First-principles data

With r²SCAN+rVV10, we obtain for Zn0.67Mg0.33O (wurtzite), La content 8.33% of cation sites, compensating cation vacancies 4.17% of cation sites (fully relaxed Zn26Mg16La4O48 supercell, one special quasi-random structure) an effective coordination number of Zn of 4.0, a mean bond length of Zn of 1.975 Å, an effective coordination number of Mg of 4.1, a mean bond length of Mg of 1.980 Å, an effective coordination number of La of 4.4 and a mean bond length of La of 2.337 Å.